Simulation summary

BiSbSeTe₂ (R3m) was studied in PET-MAD-S 1.6+D3(BJ) (machine-learned potential), where its VRH shear modulus G equals 18.91 GPa, its Young's modulus E in the Hill approximation equals 47.29 GPa, its elastic stiffness c11 equals 68.13 GPa, its elastic stiffness c12 equals 20.12 GPa, its elastic stiffness c13 equals 19.21 GPa and its elastic stiffness c33 equals 39.91 GPa.
Within revPBE+D3, Na₃P (Immm) is found to have a VRH shear modulus G of 12.02 GPa, a Young's modulus E in the Hill approximation of 30.26 GPa, a polycrystalline Poisson's ratio ν (Hill average) of 0.259, a polycrystalline longitudinal elastic wave velocity v_l of 4.314 km/s, a polycrystalline transverse sound velocity of 2.461 km/s and a θ_D^el of 295.6 K.
Within PBE+D3(BJ), Sb₄Se₃Te₃ (P2/m) is found to have a VRH shear modulus G of 24.89 GPa, a Young's modulus E in the Hill approximation of 61.57 GPa, a polycrystalline Poisson's ratio ν (Hill average) of 0.237, a polycrystalline longitudinal elastic wave velocity v_l of 3.367 km/s, a polycrystalline transverse sound velocity of 1.977 km/s and a θ_D^el of 212.7 K.
Within PET-OMat-S (machine-learned potential), Zn7Hg2S3Te6 (Cm) is found to have a VRH shear modulus G of 20.45 GPa, a Young's modulus E in the Hill approximation of 53.23 GPa, a highest Gamma-point phonon wavenumber of the calculated cell of 281.1 cm^-1, an energy relative to the composition-weighted average of Hg₃STe₂ and Zn₃STe₂ in their P3m1 forms of 6.589 meV/atom, a polycrystalline Poisson's ratio ν (Hill average) of 0.302 and a polycrystalline longitudinal elastic wave velocity v_l of 3.551 km/s.